Computed values

A surface Ga atom (bonded to 5 O; 1.7 Å below the adsorbate-free surface's top heavy atom) beside intact adsorbed HfCl4 on pristine (010) facet of β-phase Ga₂O₃ (0.73 nm⁻² coverage) was studied in HSE06 ΔSCF on r2SCAN+rVV10 geometries (remark: its lab check passed, but had no case like this; the surface is metastable, as it has a lower form; at best metastable, as a reacted form is lower; a bond of the surface opens), where its core-level Ga 2p3/2 binding-energy shift (relative to the substrate's own line) equals 0.42 eV.